Sc2AuAl3 (R-3m); DFT-HSE06; calculated band gap: 0.00 eV
Mo2MnVPt4 (Cmmm), lattice fixed to that of Ta2MnVPt4; MS-B86bl (remark: doubtful); calculated band gap: 0.00 eV
K2NaInBr4 (P2/m); DFT-HSE06; calculated band gap: 3.74 eV
CsRbK2S2 (P4mm); HSE12; calculated band gap: 3.48 eV
Al2CO (R-3m); DFT-HSE06; calculated band gap: 1.76 eV
HgSnCl6 (R-3); DFT-HSE06; calculated band gap: 2.50 eV
K2AsF5 (I4mm); DFT-HSE06; calculated band gap: 6.56 eV
LiYSe2 (I41/amd), lattice fixed to that of LiYS2; r2SCAN+D3(BJ)-ATM; calculated band gap: 1.59 eV
ZrCdZn2 (F-43m); DFT-HSE06; calculated band gap: 0.00 eV
Sn2GeSi (P3m1), (11-20) in-plane biaxial strain of +1.5%, no out-of-plane cell relaxation; HSE12s; calculated band gap: 0.00 eV
PdSi2P3 (Imm2); DFT-HSE06; calculated band gap: 0.00 eV
2H-WSe2 (P63/mmc); HSE06+D3(BJ); calculated band gap: 1.49 eV; vs experimental value: band gap 1.2 eV (n-type)